At the DD-PBE0 on HSE06 geometries level, Sn on Si's site next to Te on Si's site in diamond cubic Si [Fd-3m] (charge +1, spin 1/2, about C3v symmetry, nucleus: Te with 3 Si at 2.62 to 2.63 Å and 1 Sn at 2.83 Å, part of the defect, 2.62 Å from the atom with the most spin) (remark: probably depends on the cell's size; the isotropic part lacks core polarization) shows an isotropic ¹²⁵Te hyperfine coupling a of -2942 MHz and an axial ¹²⁵Te hyperfine coupling b (A∥ = a + 2b) of -12.3 MHz.